Task: estimate the r2SCAN result for TiMnRuSb (space group F-43m).
Answer: gap slope with pressure -5.3 meV/GPa, calculated gap slope with log volume 1.15 eV, calculated least direct gap slope with log volume -0.55 eV and hydrostatic bulk modulus 218 GPa

Task: estimate the r2SCAN result for TiSnO4 (space group I-4m2).
Answer: gap slope with pressure 8.9 meV/GPa, calculated gap slope with log volume -1.65 eV, calculated least direct gap slope with log volume -3.27 eV and hydrostatic bulk modulus 185 GPa

Task: estimate the r2SCAN result for Eu2HoTaO6 (space group P21/c) (remark: 4f levels left out; 4f moments left out).
Answer: gap slope with pressure -0.8 meV/GPa, calculated gap slope with log volume 0.13 eV, calculated least direct gap slope with log volume 0.04 eV, log moment slope with log volume 0.05 and hydrostatic bulk modulus 156 GPa

Q: What does r2SCAN give for Sr3InRhO6 (space group R-3c)?
A: The gap slope with pressure is 35.7 meV/GPa, the calculated gap slope with log volume is -4.30 eV, the calculated least direct gap slope with log volume is -4.57 eV and the hydrostatic bulk modulus is 120 GPa.

Task: estimate the r2SCAN result for IrSbAs (space group P21/c).
Answer: gap slope with pressure 23.6 meV/GPa, calculated gap slope with log volume -3.51 eV, calculated least direct gap slope with log volume -3.76 eV and hydrostatic bulk modulus 149 GPa

Task: estimate the r2SCAN+U result for ZnMn3Nb2O9 (space group P3c1).
Answer: gap slope with pressure -22.0 meV/GPa, calculated gap slope with log volume 3.31 eV, calculated least direct gap slope with log volume 3.31 eV, log moment slope with log volume 0.11 and hydrostatic bulk modulus 151 GPa

Q: What does r2SCAN+rVV10 give for C3H6N8Na2O4 (space group P-1)?
A: The gap slope with pressure is -55.6 meV/GPa, the calculated gap slope with log volume is 1.11 eV, the calculated least direct gap slope with log volume is 1.08 eV and the hydrostatic bulk modulus is 20.0 GPa.

Task: estimate the r2SCAN+rVV10 result for C10H8CoN2S2 (space group C2/c).
Answer: gap slope with pressure -63.8 meV/GPa, calculated gap slope with log volume 0.68 eV, calculated least direct gap slope with log volume 0.44 eV, log moment slope with log volume 0.02 and hydrostatic bulk modulus 10.6 GPa

Q: What does r2SCAN give for BiCuSCl2 (space group Cmcm)?
A: The gap slope with pressure is 25.1 meV/GPa, the calculated gap slope with log volume is -1.04 eV, the calculated least direct gap slope with log volume is -1.04 eV and the hydrostatic bulk modulus is 41.3 GPa.

Q: What does r2SCAN give for lanarkite-type dilead molybdate?
A: The gap slope with pressure is -125 meV/GPa, the calculated gap slope with log volume is 4.21 eV, the calculated least direct gap slope with log volume is 1.59 eV and the hydrostatic bulk modulus is 33.6 GPa.

Q: What does r2SCAN+U give for A-site-ordered perovskite GdCu3Fe4O12?
A: The gap slope with pressure is -6.6 meV/GPa, the calculated gap slope with log volume is 1.40 eV, the calculated least direct gap slope with log volume is 1.59 eV, the log moment slope with log volume is 0.10 and the hydrostatic bulk modulus is 211 GPa.

Q: What does r2SCAN give for Rb2Ag4S3 (space group C2/m)?
A: The gap slope with pressure is 6.5 meV/GPa, the calculated gap slope with log volume is -0.23 eV, the calculated least direct gap slope with log volume is -0.23 eV and the hydrostatic bulk modulus is 36.1 GPa.